DFT results

| Crystal | Symmetry | Theory | Result | experimental value |
|---|---|---|---|---|
| Sr2GaBiO6 | C2/m | r2SCAN | calculated density 7.009 g/cm3; average nearest-neighbor distance ⟨dNN⟩ 2.102 angstrom; a 9.827 angstrom; unit cell dimension b 5.675 angstrom; c 5.742 angstrom; β (conventional cell) 125.5 deg | - |
| CdSe | P3221, no. 154 | r2SCAN+D3(BJ) | calculated density 6.547 g/cm3; average nearest-neighbor distance ⟨dNN⟩ 2.630 angstrom; a 4.130 angstrom; c 9.859 angstrom; average Cd-site bond length (2 nearest neighbors) 2.630 angstrom | CdSe (cadmoselite, wurtzite type, P63mc): density = 5.66 g/cm³ (X-ray density) |
| HfNb2C2 | Immm | r2SCAN | calculated density 9.283 g/cm3; average nearest-neighbor distance ⟨dNN⟩ 2.206 angstrom; a 3.223 angstrom; unit cell dimension b 4.367 angstrom; c 9.870 angstrom; average Hf-site bond length (4 nearest neighbors) 2.294 angstrom | - |
| Na3LuF6 | R3, no. 146 | HSE06 | calculated density 4.076 g/cm3; average nearest-neighbor distance ⟨dNN⟩ 2.183 angstrom; a 5.754 angstrom; c 15.26 angstrom; average F-site bond length (4 nearest neighbors) 2.295 angstrom | - |